First-principles data

Calculations on an adsorbed aluminum cluster of 2 atoms on the clean Ti-terminated TiN(111) surface (most stable flat-lying geometry) with GGA-PBEsol (remark: the program warned about an electronic state; the slab's magnetism may be an artefact) yield a shortest intracluster Al–Al distance of 2.57 Å, a minimum distance to surface Ti atoms of 2.54 Å, a net atomic charge summed over the cluster, Bader method of -0.84 e, a cluster net spin magnetic moment from Hirshfeld analysis of 0.0 Bohr magnetons and an adhesion energy of the cluster to the support, without cluster relaxation energy (positive = attractive) of 6.31 eV. With RPBE, we obtain for Al6/Co(0001) (most stable three-dimensional or standing geometry) a shortest intracluster Al–Al distance of 2.50 Å, a minimum distance to surface Co atoms of 2.36 Å, a cluster net spin magnetic moment from Hirshfeld analysis of 0.5 Bohr magnetons and an adhesion energy of the cluster to the support, without cluster relaxation energy (positive = attractive) of 9.60 eV. With r²SCAN+rVV10, we obtain for Al_5 on Ru(0001)-(2×2)-O (0.25 ML, hcp sites) (most stable flat-lying geometry) (remark: the slab's magnetism may be an artefact) a shortest intracluster Al–Al distance of 2.66 Å, a minimum distance to surface O atoms of 1.81 Å, a net atomic charge summed over the cluster, Bader method of 5.46 e, a cluster net spin magnetic moment from Hirshfeld analysis of 0.0 Bohr magnetons and an adhesion energy of the cluster to the support, without cluster relaxation energy (positive = attractive) of 12.31 eV. With GGA-PBEsol, we obtain for Al_5 on clean Ta-terminated θ-TaN(0001) (most stable flat-lying geometry) a shortest intracluster Al–Al distance of 2.63 Å, a minimum distance to surface Ta atoms of 2.69 Å, a net atomic charge summed over the cluster, Bader method of 0.11 e, a cluster net spin magnetic moment from Hirshfeld analysis of 0.0 Bohr magnetons and an adhesion energy of the cluster to the support, without cluster relaxation energy (positive = attractive) of 13.73 eV. Calculations on aluminum cluster containing 5 atoms on alpha-cristobalite SiO2(101), single silanol density 4.9 per nm² (most stable three-dimensional or standing geometry) with r²SCAN+rVV10 yield a shortest intracluster Al–Al distance of 2.45 Å, a minimum distance to surface O atoms of 1.92 Å, a net atomic charge summed over the cluster, Bader method of 0.28 e, a cluster net spin magnetic moment from Hirshfeld analysis of 0.9 Bohr magnetons and an adhesion energy of the cluster to the support, without cluster relaxation energy (positive = attractive) of 1.41 eV. With r²SCAN+rVV10, we obtain for a 6-atom Al cluster on Ir(111) (lowest flat-lying form) a shortest intracluster Al–Al distance of 2.75 Å, a minimum distance to surface Ir atoms of 2.45 Å, a net atomic charge summed over the cluster, Bader method of 8.13 e, a cluster net spin magnetic moment from Hirshfeld analysis of 0.0 Bohr magnetons and an adhesion energy of the cluster to the support, without cluster relaxation energy (positive = attractive) of 19.11 eV.